Computed values

1. Au1 Cu2 Ga1 Te4 (space group Pmm2, No. 25): r2SCAN-L (remark: doubtful: it includes the strain energy of another functional's geometry) energy relative to the I-42m ordering 4.987 meV/atom
2. Cd3 Hg1 Te4 (space group Amm2, No. 38): PBEsol energy relative to the I-42m ordering -0.503 meV/atom